Task: estimate the DFT (r2SCAN) result for FeV3Sc2 (space group P63/mmc, hexagonal) (on the lattice of Sc2Mn3Fe).
Answer: near-Fermi-level density of states (DOS, window half-width ≈ 0.4 eV) 1.415 states/eV per atom

Task: estimate the MACE-MPA-0 (machine-learned potential) result for Ag3Ni4Co (space group P4mm, tetragonal) (+1.5% biaxial strain in the (100) plane).
Answer: V/N 14 Å^3/atom